[r²SCAN] HfRuPtZn (F-43m): transition temperature Tc calculated with μ* set to 0.10 = 0.00 K, transition temperature Tc calculated with μ* set to 0.16 = 0.00 K